Computed values

Sc₄GeO₈ (#12) by DFT (PBEsol) => wavenumber of the lowest-lying optical phonon at the Brillouin zone centre (negative if imaginary) 102.0 1/cm, average ε_∞ 4.442, static refractive index n(0) averaged over directions 2.107
MgLaCu₂ (#225), +3.6% biaxial (111) strain at constant perpendicular cell length by HSE06 hybrid DFT => wavenumber of the lowest-lying optical phonon at the Brillouin zone centre (negative if imaginary) 49.02 1/cm
AlN (P63/mmc) by DFT (PBEsol) => wavenumber of the lowest-lying optical phonon at the Brillouin zone centre (negative if imaginary) 198.3 1/cm
trigonal selenium (#152), at a pressure of 4 GPa by r2SCAN+D3(BJ) => wavenumber of the lowest-lying optical phonon at the Brillouin zone centre (negative if imaginary) 139.1 1/cm, average κ_L at room temperature 4.603 W m-1 K-1, lattice thermal conductivity perpendicular to the c axis at room temperature 2.952 W m-1 K-1, c-axis lattice thermal conductivity at room temperature 7.904 W m-1 K-1, average lattice thermal conductivity of the isotopically pure crystal at room temperature 4.718 W m-1 K-1; vs measured: Se (gray (trigonal), P3121) at ambient pressure: thermal conductivity = 1.31 W/(m K) (in the basal plane, 298 K); Se (gray, P3121) at ambient pressure: thermal conductivity = 4.52 W/(m K) (along c, 300 K); Se (hexagonal, P3121) at ambient pressure: thermal conductivity = 0.02 W/(cm K) (300 K)
MgZrIrCo (#216) by DFT (PBEsol) => wavenumber of the lowest-lying optical phonon at the Brillouin zone centre (negative if imaginary) 169.4 1/cm
AgP₃O₆ (#10) by DFT (PBEsol) => wavenumber of the lowest-lying optical phonon at the Brillouin zone centre (negative if imaginary) -289.9 1/cm
Mo₄S₃Se₃Te₂ (#156) by r2SCAN+rVV10 => wavenumber of the lowest-lying optical phonon at the Brillouin zone centre (negative if imaginary) 16.51 1/cm
Rh₂Ni₃ (#71), -1.5% biaxial (100) strain at constant perpendicular cell length by DFT (PBEsol) => wavenumber of the lowest-lying optical phonon at the Brillouin zone centre (negative if imaginary) 107.9 1/cm
Ca₃GaO (#221), +1.6% (001) biaxial strain by HSE06 hybrid DFT (remark: doubtful) => wavenumber of the lowest-lying optical phonon at the Brillouin zone centre (negative if imaginary) 105.8 1/cm
Cu2CdSiSe4 (Pmn21), +1% uniaxial strain along [100] by HSE06 hybrid DFT => wavenumber of the lowest-lying optical phonon at the Brillouin zone centre (negative if imaginary) 43.17 1/cm
BeHgCdO₃ (#44) by DFT (PBEsol) => wavenumber of the lowest-lying optical phonon at the Brillouin zone centre (negative if imaginary) -49.44 1/cm
SrGa2Te4 (Cccm) by r2SCAN meta-GGA => wavenumber of the lowest-lying optical phonon at the Brillouin zone centre (negative if imaginary) 33.04 1/cm
Pt₂Zn₂Ga (#164) by SevenNet-0 (machine-learned potential) => wavenumber of the lowest-lying optical phonon at the Brillouin zone centre (negative if imaginary) 71.58 1/cm
NbWSSe3 (P3m1), +1.6% biaxial strain in the (0001) plane by rVV10 => wavenumber of the lowest-lying optical phonon at the Brillouin zone centre (negative if imaginary) 20.18 1/cm
Ta₅Pt (#12) by r2SCAN meta-GGA => wavenumber of the lowest-lying optical phonon at the Brillouin zone centre (negative if imaginary) 100.1 1/cm
2H-gold by SevenNet-0 (machine-learned potential) => wavenumber of the lowest-lying optical phonon at the Brillouin zone centre (negative if imaginary) 34.71 1/cm
I (iodine) (#13), +1% (001) biaxial strain by DFT-LDA => wavenumber of the lowest-lying optical phonon at the Brillouin zone centre (negative if imaginary) 38.46 1/cm
MgAg₂Cu (#139), -2.4% (110) biaxial strain by EAM (force field) => wavenumber of the lowest-lying optical phonon at the Brillouin zone centre (negative if imaginary) 118.0 1/cm
CuAgIn4 (P4/mmm), on the lattice of AuAgIn4 by DFT (PBEsol) => wavenumber of the lowest-lying optical phonon at the Brillouin zone centre (negative if imaginary) 58.20 1/cm
As₃BN₄ (#215), in the In₃BN₄ lattice by DFT (PBEsol) => wavenumber of the lowest-lying optical phonon at the Brillouin zone centre (negative if imaginary) -209.9 1/cm
chalcopyrite copper gallium diselenide, +1.6% strain applied along the [100] axis by CHGNet 0.3.0+D3(BJ) (machine-learned potential) => wavenumber of the lowest-lying optical phonon at the Brillouin zone centre (negative if imaginary) 51.40 1/cm
VWSe₂Te₂ (#156) by r2SCAN+rVV10 => wavenumber of the lowest-lying optical phonon at the Brillouin zone centre (negative if imaginary) 22.48 1/cm
Ti₄Ga₃Hg (#139), in the Ti₄Cu₃Hg lattice by MACE-MPA-0 (machine-learned potential) => wavenumber of the lowest-lying optical phonon at the Brillouin zone centre (negative if imaginary) 98.38 1/cm
Al₄InP₃Se₃ (#25) by MACE-MPA-0 (machine-learned potential) => wavenumber of the lowest-lying optical phonon at the Brillouin zone centre (negative if imaginary) 36.46 1/cm